First-principles data

r²SCAN run on amorphous mixed oxide of indium, gallium and zinc in the atomic proportions 3:1:2, In atom (bonded to 6 O; 3.85 Å from the defect) at an O vacancy with one H 2.0 Å away (charge -1; as H on metal; the missing O was bonded to 3 In; the metals nearest to the vacant site are In at 1.7 Å, In at 1.7 Å, In at 2.2 Å, Ga at 3.6 Å and Ga at 3.6 Å) (remark: not checked against measurements; a learned potential made the glass; metals trap two of the electrons, and in HSE06 such forms are almost never as stable as charge +1; without the cell's charged background, about 0.2 eV higher per unit of positive charge; with the core hole its sign may differ) finished: In 1s binding energy shift without final-state effects, relative to the In average in the defect-free film = 0.08 eV, initial-state ΔBE(In 1s) vs. the same atom without the defect = 0.05 eV
r²SCAN run on amorphous mixed oxide of indium, gallium and zinc in the atomic proportions 3:1:1, In atom (bonded to 5 O; to 6 O without the defect; 2.61 Å from the defect) at an O vacancy (charge 0; the missing O was bonded to 4 In; nearest metals In at 1.9 Å, In at 2.3 Å, In at 2.6 Å, In at 2.6 Å and In at 2.8 Å) (remark: not checked against measurements; a learned potential made the glass; it may ionize in a larger cell; with the core hole its sign may differ) finished: In 1s binding energy shift without final-state effects, relative to the In average in the defect-free film = 0.21 eV, initial-state ΔBE(In 1s) vs. the same atom without the defect = 0.06 eV
r²SCAN run on amorphous ternary oxide containing indium and zinc in a mole ratio of 5 to 1, In atom (bonded to 6 O; 2.97 Å from the defect) at interstitial H (charge +1; as a hydroxyl; nearest metals Zn at 2.4 Å, In at 2.6 Å, In at 2.7 Å, In at 2.8 Å and Zn at 2.8 Å) (remark: not checked against measurements; a learned potential made the glass; without the cell's charged background, about 0.2 eV higher per unit of positive charge; with the core hole its sign may differ) finished: In 1s binding energy shift without final-state effects, relative to the In average in the defect-free film = -0.21 eV, initial-state ΔBE(In 1s) vs. the same atom without the defect = -0.11 eV
r²SCAN run on amorphous In-Ga-Zn oxide (In:Ga:Zn = 2:3:1), In atom (bonded to 5 O; 2.18 Å from the defect) at an O vacancy (charge +2; the missing O was bonded to 1 In and 2 Ga; nearest metals Ga at 2.2 Å, In at 2.2 Å, Ga at 2.8 Å, Zn at 3.0 Å and In at 3.1 Å) (remark: not checked against measurements; a learned potential made the glass; without the cell's charged background, about 0.2 eV higher per unit of positive charge; with the core hole its sign may differ) finished: In 1s binding energy shift without final-state effects, relative to the In average in the defect-free film = 0.34 eV, initial-state ΔBE(In 1s) vs. the same atom without the defect = 0.18 eV
r²SCAN run on amorphous In2O3, In atom (bonded to 5 O; to 4 O without the defect; 3.61 Å from the defect) at interstitial H (charge -1; as a hydroxyl; nearest metals In at 2.6 Å, In at 2.7 Å, In at 2.8 Å, In at 3.5 Å and In at 3.6 Å) (remark: not checked against measurements; a learned potential made the glass; the structure isn't a minimum in HSE06; it may ionize in a larger cell; metals trap two of the electrons, and in HSE06 such forms are almost never as stable as charge +1; includes a lasting rearrangement of the glass; without the cell's charged background, about 0.2 eV higher per unit of positive charge; with the core hole its sign may differ) finished: In 1s binding energy shift without final-state effects, relative to the In average in the defect-free film = 0.37 eV, initial-state ΔBE(In 1s) vs. the same atom without the defect = 0.03 eV
r²SCAN run on amorphous ternary oxide containing indium and zinc in a mole ratio of 1 to 1, In atom (bonded to 5 O; 2.76 Å from the defect) at an O vacancy (charge +2; the missing O was bonded to 4 In; nearest metals In at 2.2 Å, In at 2.3 Å, In at 2.4 Å, In at 2.8 Å and Zn at 3.2 Å) (remark: not checked against measurements; a learned potential made the glass; without the cell's charged background, about 0.2 eV higher per unit of positive charge; with the core hole its sign may differ) finished: In 1s binding energy shift without final-state effects, relative to the In average in the defect-free film = 0.67 eV, initial-state ΔBE(In 1s) vs. the same atom without the defect = 0.07 eV
r²SCAN run on amorphous mixed oxide of indium, gallium and zinc in the atomic proportions 5:1:3, In atom (bonded to 5 O; 3.72 Å from the defect) at an O vacancy (charge 0; the missing O was bonded to 4 In; nearest metals In at 1.8 Å, In at 1.9 Å, In at 1.9 Å, In at 3.6 Å and In at 3.7 Å) (remark: not checked against measurements; a learned potential made the glass; with the core hole its sign may differ) finished: In 1s binding energy shift without final-state effects, relative to the In average in the defect-free film = 0.34 eV, initial-state ΔBE(In 1s) vs. the same atom without the defect = 0.01 eV
r²SCAN run on amorphous In-Zn oxide (In:Zn = 1:3), In atom (bonded to 6 O; to 5 O without the defect; 3.56 Å from the defect) at an O vacancy holding one H (charge +1; as H on metal; the missing O was bonded to 3 In and 1 Zn; nearest metals In at 2.0 Å, In at 2.3 Å, Zn at 2.6 Å, In at 2.7 Å and In at 3.6 Å) (remark: not checked against measurements; a learned potential made the glass; without the cell's charged background, about 0.2 eV higher per unit of positive charge; with the core hole its sign may differ) finished: In 1s binding energy shift without final-state effects, relative to the In average in the defect-free film = -0.04 eV, initial-state ΔBE(In 1s) vs. the same atom without the defect = 0.07 eV